* Al2Bi3Ga2Sb (C2): HSE06 hybrid DFT (remark: doubtful: it includes the strain energy of another functional's geometry) alloy formation enthalpy from the I-42d parent compounds GaAlBi2 and GaAlSb2 5.756 meV/atom